First-principles data

According to PBE+D3, Zn<sub>4</sub>Te<sub>2</sub>SSe (Amm2) (at 6 gigapascals) has a hole mass (harmonic mean over directions) of 0.234 m_e.

At the rev-vdW-DF2 level, the tungsten molybdenum telluride WMoTe<sub>4</sub> (P-6m2) (at 1.5 gigapascals) shows a lattice constant a of 3.510 Å, a lattice constant c of 13.79 Å, a density of 8.916 g/cm³, a mean distance to the nearest neighbour of 2.726 Å, a shortest distance from W to its first shell of neighbours of 2.729 Å and a longest distance from W to its first shell of neighbours of 2.729 Å.

According to CHGNet 0.3.0 (machine-learned potential), intermetallic NbCd (Pmma) (+0.5% equibiaxial strain in (001)) has an energy relative to the unstrained cell of 0.471 meV/atom and a mean in-plane stress, positive in tension of 0.804 GPa.

At the r2SCAN level, the scandium copper indium oxide ScCu<sub>2</sub>InO<sub>4</sub> (C2/m) (+2% equibiaxial strain in (010)) shows a theoretical smallest direct gap of 1.466 eV.

According to BLYP, intermetallic Ru<sub>3</sub>Ir (Pmm2) has a formation energy of -0.04 eV per atom.

At the WC level, intermetallic CaCdFe<sub>5</sub>Zn<sub>5</sub> (P3m1) shows a density of states within about 0.4 eV of the Fermi level of 0.719 states/eV per atom, a spin polarisation near the Fermi level of -38.82 % and a largest spin moment on one atom of 2.386 μB.

At the PET-OMAD-S+D3(BJ) (machine-learned potential) level, the magnesium tin oxide MgSnO<sub>2</sub> (Imma) shows a volume of 15.3 Å³ per atom.

According to MACE-MPA-0 (machine-learned potential), intermetallic Au<sub>3</sub>Ag<sub>2</sub>Sn (C2/m) (+2.4% equibiaxial strain in (001)) has an energy relative to the unstrained cell of 7.632 meV/atom and a mean in-plane stress, positive in tension of 2.524 GPa.

At the PBE level, the hafnium niobium vanadium oxide HfNb<sub>2</sub>VO<sub>8</sub> (Cmmm) shows a magnetic moment of 0.23 μB per atom.

At the PBE+D3(BJ) level, Cu<sub>5</sub>S<sub>4</sub>Te (Cm) shows a density of states within about 0.2 eV of the Fermi level of 0.751 states/eV per atom.

At the LDA level, intermetallic AuCuSn (I4/mmm) shows a density of states within about 0.2 eV of the Fermi level of 0.314 states/eV per atom.

At the rigid-ion Morse (force field) level, BaSrZr2O6 (Pmm2) (-1.2% uniaxial strain along [001]) shows a volume of 14.5 Å³ per atom.

According to PBEsol, intermetallic TiCo<sub>2</sub>Al<sub>2</sub> (I4mm) (-2% strain applied along the [100] axis) has a lattice constant c of 16.05 Å, a density of 5.900 g/cm³, a mean distance to the nearest neighbour of 2.458 Å, a shortest distance from Ti to its first shell of neighbours of 2.504 Å, a longest distance from Ti to its first shell of neighbours of 3.044 Å and a mean transverse strain of 0.702 %.

At the r2SCAN level, the rhodium platinum oxide RhPt<sub>3</sub>O<sub>8</sub> (P2/m) shows a magnetic moment of 0.08 μB per atom.

At the PBE level, Ge<sub>2</sub>Sc<sub>2</sub>Te<sub>5</sub> (P-3m1) shows a hole mass (harmonic mean over directions) of 0.481 m_e.

According to PBE0, BaInP (I41md) (at 1.5 GPa) (remark: doubtful: the step to a band edge, which was taken from another method's bands, may not hold here) has a theoretical smallest direct gap of 0.805 eV.

According to PET-MAD-S 1.6 (machine-learned potential), Ga<sub>2</sub>NSb (R3m) has a formation energy of 0.12 eV per atom.

According to PBEsol, the indium scandium aluminum nitride In<sub>2</sub>ScAlN<sub>4</sub> (Pm) has a shortest distance from Al to its first shell of neighbours of 1.908 Å and a longest distance from Al to its first shell of neighbours of 1.993 Å.

At the WC level, Si2CGe (P-4m2) shows a density of states within about 0.2 eV of the Fermi level of 0.125 states/eV per atom.

According to PBEsol, Ni4GeSi3 (R3) has a density of states within about 0.2 eV of the Fermi level of 0.348 states/eV per atom.

According to PBEsol+D3(BJ)-ATM, the zirconium titanium oxide ZrTiO<sub>4</sub> (I-4m2) (+2% equibiaxial strain in (001)) has a lowest optical phonon at the zone centre (negative if imaginary) of -200.8 cm⁻¹, a mean electronic relative permittivity of 5.622, a long-wavelength refractive index (mean over directions) of 2.371 and a birefringence (extraordinary less ordinary index) of -0.143. Experiment gives ZrTiO4 (Pbcn) a refractive index of 2.2 (film, at 500 nm).

At the PET-OMat-S (machine-learned potential) level, the cobalt nickel silicide Co<sub>3</sub>Ni<sub>2</sub>Si<sub>10</sub> (Immm) (+2.4% strain along the [100] axis, no transverse cell relaxation) shows an energy relative to the unstrained cell of 5.003 meV/atom and a uniaxial stress, positive in tension of 4.993 GPa.

At the GFN1-xTB (tight binding) level, a two-dimensional (2D) nanosheet of PtSSe (+0.8% in-plane biaxial strain) shows a theoretical band gap of 1.22 eV.

According to PBE, Sb2GaN3 (P3m1) has a theoretical band gap of 0.00 eV.